Simulation summary

Compound, Symmetry, Method, E_form [eV/atom]
TiMoSe4, P-6m2, PBE+D3(BJ), -0.82